DFT results

Within MACE-MPA-0 (machine-learned potential), Ti6CBi2 [I4/mmm] (remark: doubtful: it relaxed to a cell whose proportions differ from the given one's by over 8%) is found to have an E_form of -0.3 eV atom⁻¹.
Within PBEsol, a Pt dopant on an In site in PdIn [Pm-3m] (substitution level 1/16) (remark: doubtful) is found to have an energy of substitution of 0.5 eV.